Computed values

We ran rev-vdW-DF2 on the band of the C-H stretch of CH bonded to two C and Ru (the higher in wavenumber of 2 such; 6 modes per cell) at the reacting site after the step Ru(EtCp)2 → C14H17Ru* + H* (Ru(EtCp)2 dissociates at a C-H bond of an ethyl's CH3) on adsorbate-free Ir(111) (1.0 nm² cell) (remark: not checked against measurements; the product may have lower forms) and found that its infrared intensity I_⊥ (per cell, field perpendicular to the surface plane) is 6.3 km/mol.

When the band of the rock of NH2 bonded to Si (3 modes per cell) at the reacting site after the step N-H* + SiMe3(NMe2) → N-SiMe2(NMe2)* + CH4 on NH2/NH-terminated β-Si3N4(0001) (6.0 NH2 nm⁻², 6.0 NH nm⁻²) (1.5 nm² cell) is calculated with GGA-PBEsol (remark: not checked against measurements; the product may have lower forms), the infrared intensity I_⊥ (per cell, field perpendicular to the surface plane) is 16 km/mol.

We ran GGA-PBEsol on the band of the bend of OH bonded to Si (mixed with the Si-O stretch of OH bonded to Si; motion of the slab's own bonds; 2 modes per cell) at the reacting site before the step O-H* + SiMe3(NC4H8) → O-SiMe2(NC4H8)* + CH4 on α-cristobalite SiO2(101) slab bearing 4.9 single silanols (≡Si-OH) per square nanometer of surface (1.6 nm² cell) (remark: not checked against measurements; rough, from few k-points) and found that its per-cell infrared absorption intensity summed over x and y in the surface plane is 230 km/mol.

We ran rev-vdW-DF2 on the band of the bend of SiH bonded to three Si (6 modes per cell) at the reacting site after the step Si-H* + MoO2Cl2 → Si-MoO2Cl* + HCl on Si(111), with one H on each top Si atom (1.2 nm² cell) (remark: not checked against measurements; the product may have lower forms) and found that its infrared intensity I_⊥ (per cell, field perpendicular to the surface plane) is 0.2 km/mol.

We ran GGA-PBEsol on the band of the antisymmetric Ga-O stretch of OH bonded to Ga and W (mixed with the skeletal bend at W bonded to four F and three O; symmetric W-O stretch of OH bonded to Ga and W; one mode per cell) at the reacting site after the step O-WF5* + H2O → O-WF4(OH)* + HF (earlier: WF6 binds at O-H and loses F as HF) on amorphous InGaZnO4 with 6.9 OH per nm² (1.2 nm² cell) (remark: not checked against measurements; one small patch, and a learned potential made the glass; the product may have lower forms) and found that its infrared intensity I_⊥ (per cell, field perpendicular to the surface plane) is 11 km/mol.

We ran GGA-PBEsol on the band of the bend of OH bonded to two Hf (the higher in wavenumber of 2 such; one mode per cell) at the reacting site after the step O-H* + MoF6 → O-MoF5* + HF on hydroxylated monoclinic HfO2(-111) slab carrying 2.3 bridging and 2.3 terminal OH groups per square nanometer (1.3 nm² cell) (remark: not checked against measurements; other bonds also changed, which the equation doesn't show; the product may have lower forms) and found that its infrared intensity I_⊥ (per cell, field perpendicular to the surface plane) is 1.0 km/mol.

We ran rev-vdW-DF2 on the band of the antisymmetric Ga-N stretch of NH bonded to three Ga (mixed with the Ga-N stretch of NH2 bonded to Ga; 11 modes per cell) on GaN(10-10) slab with a single H adsorbed on every top-layer N and a single NH2 on every top-layer Ga (1.0 nm² cell) (remark: not checked against measurements; less sure, as it couples to atoms that were held) and found that its infrared intensity I_⊥ (per cell, field perpendicular to the surface plane) is 12 km/mol.

We ran rev-vdW-DF2 on the band of the bend of OH bonded to three La (the highest in wavenumber of 4 such; one mode per cell) at the reacting site before the step O-H* + HfCl4 → O-HfCl3* + HCl on hydroxylated hexagonal La2O3(0001), with 10.0 OH per nm² (1.2 nm² cell) (remark: not checked against measurements; one of several forms of this termination) and found that its infrared intensity I_⊥ (per cell, field perpendicular to the surface plane) is 1.9 km/mol.

We ran rev-vdW-DF2 on the band of the antisymmetric C-H stretch of CH3 bonded to O (2 modes per cell) at the reacting site before the step OMe* → H2C=O* + H* (earlier: OMe is adsorbed alone) on adsorbate-free Mo(110) (1.1 nm² cell) (remark: not checked against measurements) and found that its infrared intensity I_⊥ (per cell, field perpendicular to the surface plane) is 0.0 km/mol.

When the band of the skeletal bend at CH bonded to two C and Ru (the lower in wavenumber of 2 such; one mode per cell) at the reacting site before the step C5H5* → C5H4* + H* (earlier: Cp is adsorbed alone) on bare Ru(0001) (1.0 nm² cell) is calculated with GGA-PBEsol (remark: not checked against measurements), the infrared intensity I_⊥ (per cell, field perpendicular to the surface plane) is 0.0 km/mol.

We ran r2SCAN+rVV10 on the band of the bend of CH bonded to two C and Ru (mixed with the C-C stretch of CH bonded to two C and Ru; the 3rd highest in wavenumber of 6 such; 2 modes per cell) at the reacting site after the step RuCp2 → Ru(C5H5)* + C5H5* on adsorbate-free Cu(111) (0.9 nm² cell) (remark: not checked against measurements; the product may have lower forms) and found that its infrared intensity I_⊥ (per cell, field perpendicular to the surface plane) is 0.2 km/mol.